- trigonal K6O2Te [P-31m, No. 162], cell parameters taken from K6O2Se: DFT-HSE06 calculated electronic band gap 2.08 eV
- cubic RbTaF3 [Pm-3m, No. 221], -0.75% (001) biaxial strain: DFT-r2SCAN (remark: without LO-TO splitting) top zone-centre optical mode 462 1/cm